Task: estimate the r2SCAN+rVV10 result for an orthorhombic BaZnF4(010)/rhombohedral MoS2(0001) stack.
Answer: ideal work of separation (W_sep) 0.317 J/m², smallest cross-interface atomic separation 2.94 Å and interface dipole potential -0.0964 eV

Q: What does r2SCAN+rVV10 give for R-3m CuGaO2(01-12) on F-43m BN(110)?
A: The ideal work of separation (W_sep) is 0.736 J/m², the smallest cross-interface atomic separation is 1.47 Å and the interface dipole potential is -0.413 eV.

Task: estimate the r2SCAN+rVV10 result for P2/c GdTaO4(001) on Pca21 HfO2(210).
Answer: ideal work of separation (W_sep) 1.79 J/m², smallest cross-interface atomic separation 2.09 Å and interface dipole potential -0.204 eV

Task: estimate the r2SCAN+rVV10 result for a rock-salt NiO(100)/orthorhombic LaAsTe(001) stack.
Answer: ideal work of separation (W_sep) 0.914 J/m², smallest cross-interface atomic separation 2.47 Å and interface dipole potential -0.345 eV

Q: What does r2SCAN+rVV10 give for P42/nmc ZrO2(001) on Cmcm Ca3VN3(100)?
A: The ideal work of separation (W_sep) is 1.53 J/m², the smallest cross-interface atomic separation is 2.05 Å and the interface dipole potential is 1.80 eV.

Task: estimate the r2SCAN+rVV10 result for a tetragonal BaS3(100)/monoclinic SrSiO3(10-1) stack, lattice match 2.
Answer: ideal work of separation (W_sep) 0.657 J/m², smallest cross-interface atomic separation 2.57 Å and interface dipole potential 0.359 eV

Task: estimate the r2SCAN+rVV10 result for a PbFCl-type BaHBr(001)/tetragonal SnO2(100) stack.
Answer: ideal work of separation (W_sep) 0.291 J/m², smallest cross-interface atomic separation 3.05 Å and interface dipole potential -0.502 eV

Q: What does r2SCAN+rVV10 give for the CuZn(110)/Zr-terminated SrZrO3(101) interface (remark: this method failed a lab check: a work of adhesion's change between two substrates)?
A: The separation work is 1.07 J/m², the Wad (capped at 2γ_metal) is 1.07 J/m² and the θc is 110 deg.

Task: estimate the r2SCAN+rVV10 result for a TiO2(101) (I4_1/amd)/orthorhombic OsP2(001) stack.
Answer: ideal work of separation (W_sep) 1.28 J/m², smallest cross-interface atomic separation 1.66 Å and interface dipole potential -0.150 eV

Q: What does r2SCAN+rVV10 give for a rhombohedral TiNb3O6(10-11)/tetragonal CuInS2(110) stack?
A: The ideal work of separation (W_sep) is 0.943 J/m², the smallest cross-interface atomic separation is 2.15 Å and the interface dipole potential is -1.00 eV.

Task: estimate the r2SCAN+rVV10 result for a D0a TaNi3(001)/L12 ThRh3(111) stack.
Answer: ideal work of separation (W_sep) 4.16 J/m², smallest cross-interface atomic separation 2.44 Å and contact potential across the interface 1.01 eV

Q: What does r2SCAN+rVV10 give for an orthorhombic Ca2Sn(100)/cubic SrSe(100) stack?
A: The ideal work of separation (W_sep) is 0.633 J/m², the smallest cross-interface atomic separation is 2.86 Å and the interface dipole potential is 0.400 eV.

Task: estimate the r2SCAN+rVV10 result for an orthorhombic antiperovskite Sr3SiO(010)/orthorhombic SrCaSn(100) stack.
Answer: ideal work of separation (W_sep) 1.14 J/m², smallest cross-interface atomic separation 2.16 Å and interface dipole potential 0.138 eV

Q: What does r2SCAN+rVV10 give for a trigonal Ti6O(10-10)/tetragonal CuAl2(101) stack?
A: The ideal work of separation (W_sep) is 3.61 J/m², the smallest cross-interface atomic separation is 2.46 Å and the contact potential across the interface is -1.44 eV.

Q: What does r2SCAN+rVV10 give for a tetragonal Si3Ge(112) [diamond structure (110)]/zircon-type HfSiO4(101) stack?
A: The ideal work of separation (W_sep) is 0.929 J/m², the smallest cross-interface atomic separation is 1.73 Å and the interface dipole potential is 1.17 eV.

Q: What does r2SCAN+rVV10 give for a hexagonal CuI(10-10)/orthorhombic SrCaSi(001) stack?
A: The ideal work of separation (W_sep) is 1.14 J/m², the smallest cross-interface atomic separation is 2.20 Å and the interface dipole potential is 1.34 eV.